First-principles data

isotropic Eliashberg theory in PBEsol gives Ta2Nb [P-3m1] a superconducting transition temperature from isotropic Eliashberg theory of 7.8 K.
isotropic Eliashberg theory in PBEsol gives rock-salt ScSe [Fm-3m] a superconducting transition temperature from isotropic Eliashberg theory of 7.6 K.
isotropic Eliashberg theory in PBEsol predicts that orthorhombic AcAu [Cmcm, orthorhombic] has a superconducting transition temperature from isotropic Eliashberg theory of 0.0 K.
isotropic Eliashberg theory in PBEsol gives ZrTc2 [Fd-3m] a superconducting transition temperature from isotropic Eliashberg theory of 19.1 K. Experimentally, ZrTc2 (C14, P63/mmc) has a superconducting temperature of 7.6 K.
isotropic Eliashberg theory in PBEsol gives hexagonal Sc3CoAl3Ge2 [P-62m, hexagonal] a superconducting transition temperature from isotropic Eliashberg theory of 0.0 K.
isotropic Eliashberg theory in PBEsol predicts that hexagonal YCuPb [P63mc, hexagonal] has a superconducting transition temperature from isotropic Eliashberg theory of 0.0 K.
isotropic Eliashberg theory in PBEsol gives D022 NbGa3 a superconducting transition temperature from isotropic Eliashberg theory of 0.0 K.
isotropic Eliashberg theory in PBEsol gives A15 Mo3Sn [Pm-3n] a superconducting transition temperature from isotropic Eliashberg theory of 0.8 K.
isotropic Eliashberg theory in PBEsol predicts that C14 Laves phase KAu2 [P63/mmc, hexagonal] has a superconducting transition temperature from isotropic Eliashberg theory of 0.0 K.
isotropic Eliashberg theory in r²SCAN gives cubic Nb6AlTe [F4132, cubic] a superconducting transition temperature from isotropic Eliashberg theory of 11.8 K.
isotropic Eliashberg theory in PBEsol predicts that hexagonal AcMg2 [P63/mmc, hexagonal] has a superconducting transition temperature from isotropic Eliashberg theory of 4.1 K.
isotropic Eliashberg theory in PBEsol gives tetragonal PdHgCd2 [I4/mmm, tetragonal] a superconducting transition temperature from isotropic Eliashberg theory of 0.0 K.